Calculated properties

Calculations on Tc_Zr in monoclinic ZrO₂ (spin magnetic moments of 3 and 2 μB in charge states 0 and -1, respectively) with HISS (remark: this method missed its lab check) yield a (-/0) level relative to the valence band maximum of 4.35 eV and a (-/0) level's depth below the conduction band minimum of 1.79 eV.

With DFT-HSE06, we obtain for the (Nb_Hf + Oᵢ) complex in monoclinic HfO₂ [P2₁/c] (ground-state configuration in each charge state) (remark: not checked against measurements) a (2-/-) level relative to the valence band maximum of 4.24 eV, a pressure coefficient of ε(-1/-2) − E_V of 20 meV/GPa and a pressure derivative of the (-1/-2) level depth below the conduction-band minimum of -19 meV/GPa.

With r2SCAN+rVV10+SOC, we obtain for Ni_S in free-standing monolayer 1T-SnS₂ (remark: the same atoms are lower as another defect; such values missed their lab check) a (+/2+) level relative to the valence band maximum of -0.33 eV, a (+/2+) level's depth below the conduction band minimum of 2.29 eV, a defect level ε(+2/+1) with respect to the vacuum level of -7.44 eV, a (0/+) level relative to the valence band maximum of 0.89 eV, a (0/+) level's depth below the conduction band minimum of 1.07 eV and a defect level ε(+1/0) with respect to the vacuum level of -6.22 eV.

Calculations on Fᵢ in ordered Mg₀.₇₅Cd₀.₂₅Te [P4̄3m] (atomically ordered alloy) with r2SCAN+rVV10 with HSE06 band edges + a polaron self-interaction correction (remark: a lower state may be missing; spin-orbit coupling matters here, and is left out; a charge may not be stable; the host's gap may be too narrow) yield a (0/+) level relative to the valence band maximum of 0.41 eV, a (0/+) level's depth below the conduction band minimum of 2.35 eV, a (-/0) level relative to the valence band maximum of 0.50 eV and a (-/0) level's depth below the conduction band minimum of 2.25 eV.

Calculations on B_Te in BiSbTe₃ [P2/m] (ordered alloy, 2n site, 1 Sb + 2 Bi nearest neighbours at a mean 3.04 Å) with DD-RSH-CAM (remark: an unsure finite-size correction; spin-orbit coupling matters here, and is left out; a charge may not be stable; this method missed its lab check) yield a (3-/-) level relative to the valence band maximum of 0.40 eV and a (3-/-) level's depth below the conduction band minimum of 0.08 eV.

With r2SCAN with HSE06 band edges, we obtain for Nb on Si's site in beta-Si3N4 [P63/m] (remark: less sure for a partly filled d or f shell; a charge may not be stable; an unsure finite-size correction; the carriers may be the host's own; the host's gap may be too narrow; this method missed its lab check) a (4-/3-) level relative to the valence band maximum of 5.53 eV and a (4-/3-) level's depth below the conduction band minimum of 0.24 eV.

With r2SCAN with HSE06 band edges, we obtain for Mnᵢ in ordered Hf₀.₅Zr₀.₅O₂ [Cmmm] (remark: a lower state may be missing; less sure for a partly filled d or f shell; the host's gap may be too narrow) a (2+/3+) level relative to the valence band maximum of 2.84 eV, a (2+/3+) level's depth below the conduction band minimum of 2.46 eV, a (+/2+) level relative to the valence band maximum of 3.79 eV, a (+/2+) level's depth below the conduction band minimum of 1.50 eV, a (3-/+) level relative to the valence band maximum of 4.68 eV and a (3-/+) level's depth below the conduction band minimum of 0.62 eV.

Calculations on the (B_Si + Si_Hf) complex in HfSiO₄ [I4₁/amd] (ground-state configuration in each charge state) with DFT-r2SCAN (remark: not checked against measurements) yield a (2-/-) level relative to the valence band maximum of 4.95 eV, a pressure coefficient of ε(-1/-2) − E_V of 72 meV/GPa and a pressure derivative of the (-1/-2) level depth below the conduction-band minimum of -47 meV/GPa.

With DD-r2SCAN, we obtain for Mn on Ga's site next to P on N's site in wurtzite GaN [P63mc] (in its lowest form at each charge) (remark: not checked against measurements) a (0/+) level relative to the valence band maximum of 1.30 eV, a pressure coefficient of ε(+1/0) − E_V of 10 meV/GPa and a pressure derivative of the (+1/0) level depth below the conduction-band minimum of 27 meV/GPa.

Calculations on Mn_Si in zircon (ZrSiO₄) with DD-RSH-CAM (remark: less sure for a partly filled d or f shell; the carriers may be the host's own; a charge may not be stable; this method missed its lab check) yield a (+/3+) level relative to the valence band maximum of 0.71 eV and a (+/3+) level's depth below the conduction band minimum of 7.28 eV.

With DFT-r2SCAN, we obtain for N_O in rhombohedral perovskite AlLaO₃ (overall spin moment 1 μB when the defect charge is +2, 2 μB when it is +1, metastable arrangement when it is +1) (remark: one charge is never the lowest (negative U); a lower electronic state was found; this method missed its lab check) a (+/2+) level relative to the valence band maximum of 3.84 eV and a (+/2+) level's depth below the conduction band minimum of 0.55 eV.

Calculations on C_Mg in ordered Mg₀.₅Zn₀.₅Se [P4̄m2] (atomically ordered alloy) with DD-RSH-CAM yield a (+/2+) level relative to the valence band maximum of 1.53 eV, a (+/2+) level's depth below the conduction band minimum of 2.22 eV, a (-/+) level relative to the valence band maximum of 2.27 eV, a (-/+) level's depth below the conduction band minimum of 1.48 eV, a (2-/-) level relative to the valence band maximum of 3.02 eV and a (2-/-) level's depth below the conduction band minimum of 0.73 eV.

With HISS, we obtain for C_N in c-BN (spin magnetic moments of 0 and 1 μB in charge states +1 and 0, respectively) (remark: this method missed its lab check) a (0/+) level relative to the valence band maximum of 0.65 eV and a (0/+) level's depth below the conduction band minimum of 6.00 eV.

Calculations on Au_Pb in rock-salt PbSe [Fm3̄m] with HSE06 + a hydrogenic model with r2SCAN's band mass (remark: spin-orbit coupling matters here, and is left out; less sure for a partly filled d or f shell; this method missed its lab check) yield a (-/0) level relative to the valence band maximum of 0.00 eV and a (-/0) level's depth below the conduction band minimum of 0.72 eV.

Calculations on S_Se in orthorhombic Sb₂Se₃ (substitutional on Wyckoff letter c (multiplicity 4), antimony coordination number 3, mean neighbour distance 2.76 Å) with DFT-HSE06 (remark: a charge may not be stable) yield a (0/2+) level relative to the valence band maximum of 0.09 eV and a (0/2+) level's depth below the conduction band minimum of 1.35 eV.

Calculations on Bᵢ in zinc-blende GaP with DD-RSH-CAM (remark: a lower state may be missing; this method missed its lab check) yield a (-/+) level relative to the valence band maximum of 1.50 eV and a (-/+) level's depth below the conduction band minimum of 0.81 eV.

With DFT-HSE06, we obtain for the (Si_C + Fᵢ) complex in 4H-SiC (at the h site of C, total magnetic moment 0 μ_B for q = +1 and 1 μ_B for q = 0, metastable configuration for q = +1) (remark: one charge is never the lowest (negative U)) a (0/+) level relative to the valence band maximum of 1.88 eV and a (0/+) level's depth below the conduction band minimum of 1.26 eV.

With G0W0 from r2SCAN + r2SCAN relaxation energies, we obtain for Pd_Ga in ordered Ga₀.₂₅Al₀.₇₅P [P4̄3m] (atomically ordered alloy) (remark: less sure for a partly filled d or f shell; a charge may not be stable; a doubtful quasiparticle; not converged with the cell's size; not checked against measurements) a (+/2+) level relative to the valence band maximum of 0.23 eV.

Calculations on Li_Al in ordered In₀.₂₅Al₀.₇₅P [P4̄3m] (atomically ordered alloy) with DFT-HSE06 (remark: a charge may not be stable; the host's gap may be too narrow) yield a (2+/4+) level relative to the valence band maximum of 0.19 eV and a (2+/4+) level's depth below the conduction band minimum of 2.22 eV.

Calculations on Coᵢ in Al₇BN₈ [Cm] (atomically ordered alloy) with r2SCAN with HSE06 band edges (remark: a lower state may be missing; less sure for a partly filled d or f shell; the host's gap may be too narrow) yield a (0/+) level relative to the valence band maximum of 2.59 eV, a (0/+) level's depth below the conduction band minimum of 2.50 eV, a (-/0) level relative to the valence band maximum of 4.20 eV and a (-/0) level's depth below the conduction band minimum of 0.89 eV.

With DD-RSH-CAM, we obtain for Wᵢ in cubic La₂O₃ [Ia3̄] (remark: a lower state may be missing; spin-orbit coupling matters here, and is left out; less sure for a partly filled d or f shell; r2SCAN misplaces the host's 4f levels; an unsure finite-size correction; the host's gap may be too wide; this method missed its lab check) a (5+/6+) level relative to the valence band maximum of 2.90 eV and a (5+/6+) level's depth below the conduction band minimum of 3.32 eV.

Calculations on Pd_Al in yttrium aluminum nitride (YAl₃N₄) [Cm] (ordered alloy, Wyckoff position 2a, coordinated by 4 N at an average distance of 1.95 Å) with DFT-HSE06 (remark: less sure for a partly filled d or f shell; the host's gap may be too narrow) yield a (2-/-) level relative to the valence band maximum of 2.38 eV, a (2-/-) level's depth below the conduction band minimum of 1.35 eV, a (3-/2-) level relative to the valence band maximum of 3.27 eV and a (3-/2-) level's depth below the conduction band minimum of 0.46 eV.

Calculations on Y_Ca in cubic CaF₂ (spin magnetic moments of 0 and 1 μB in charge states +1 and 0, respectively) with DFT-HSE06 (remark: one charge is never the lowest (negative U)) yield a (0/+) level relative to the valence band maximum of 8.88 eV and a (0/+) level's depth below the conduction band minimum of 0.56 eV.

With HISS, we obtain for Ag_Ti in tetragonal TiSrO₃ (spin magnetic moments of 1 and 0 μB in charge states -2 and -3, respectively) (remark: depends on the cell's size; may include a distortion of the host itself; this method missed its lab check) a (3-/2-) level relative to the valence band maximum of 2.70 eV and a (3-/2-) level's depth below the conduction band minimum of 1.36 eV.

With DD-RSH-CAM, we obtain for Asᵢ in ordered inverse spinel SnZn₂O₄ [P4₁22] (remark: a lower state may be missing; the host's gap may be too wide; this method missed its lab check) a (+/3+) level relative to the valence band maximum of 4.00 eV and a (+/3+) level's depth below the conduction band minimum of 0.78 eV.

Calculations on an Ag atom dissolved interstitially in amorphous AlN (mean over the most stable site of each cell) with r2SCAN+rVV10 on r2SCAN geometries (remark: not checked against measurements; a learned potential made the glass) yield a (-/+) level relative to the valence band maximum of 1.82 eV.

With DFT-r2SCAN, we obtain for Siᵢ in diamond cubic Si (overall spin moment 1 μB when the defect charge is +1, 0 μB when it is 0, metastable arrangement when it is 0) (remark: one charge is never the lowest (negative U); this method missed its lab check) a (0/+) level relative to the valence band maximum of 0.46 eV and a (0/+) level's depth below the conduction band minimum of 0.32 eV.

With DFT-HSE06, we obtain for the (C_As + Va_As) complex in zinc-blende GaAs (spin magnetic moments of 1 and 0 μB in charge states -1 and -2, respectively) (remark: one charge is never the lowest (negative U); the pair isn't bound at some charges) a (2-/-) level relative to the valence band maximum of 1.13 eV and a (2-/-) level's depth below the conduction band minimum of 0.22 eV.

With DFT-r2SCAN, we obtain for the (Li_Be + Va_O) complex in α-BeO (ground-state configuration in each charge state) (remark: not checked against measurements) a (0/+) level relative to the valence band maximum of 3.69 eV, a pressure coefficient of ε(+1/0) − E_V of -18 meV/GPa and a pressure derivative of the (+1/0) level depth below the conduction-band minimum of 68 meV/GPa.

Calculations on Br_Sb in ordered Ga₀.₅Al₀.₅Sb [P4̄m2] (atomically ordered alloy) with DFT-HSE06 (remark: spin-orbit coupling matters here, and is left out; a charge may not be stable) yield a (+/2+) level relative to the valence band maximum of 0.83 eV, a (+/2+) level's depth below the conduction band minimum of 0.26 eV, a (0/+) level relative to the valence band maximum of 0.83 eV and a (0/+) level's depth below the conduction band minimum of 0.26 eV.

Calculations on P on O's site in alpha-TeO2 [P41212] with DFT-HSE06 (remark: an unsure finite-size correction; the host's gap may be too narrow; not checked against measurements) yield a (3+/5+) level relative to the valence band maximum of 1.81 eV and a (3+/5+) level's depth below the conduction band minimum of 2.39 eV.

Calculations on Nᵢ in ordered AlSb₀.₁₂₅As₀.₈₇₅ [F4̄3m] (atomically ordered alloy) with r2SCAN with HSE06 band edges (remark: a lower state may be missing) yield a (0/+) level relative to the valence band maximum of 0.27 eV, a (0/+) level's depth below the conduction band minimum of 1.38 eV, a (3-/0) level relative to the valence band maximum of 1.18 eV and a (3-/0) level's depth below the conduction band minimum of 0.48 eV.